Simulation summary

With r2SCAN+rVV10, we obtain for an isolated Ti adatom on a 1T-HfS2 monolayer (unreacted with the surface) (remark: this method missed its lab check) an energy released on adsorbing a free atom from vacuum (positive if exothermic) of 4.15 eV. With TASK on r2SCAN geometries, we obtain for Ge-doped InP (F-43m, 6.1×10²⁰ cm⁻³, 3.12% of P sites substituted) (periodic array of neutral dopants, at the undoped r2SCAN+rVV10 lattice, no spin-orbit coupling) (remark: not checked against measurements; the mass is rough, as the band is strongly mixed) a doped-to-undoped band velocity ratio at the Fermi surface, corrected for supercell band folding of 0.99.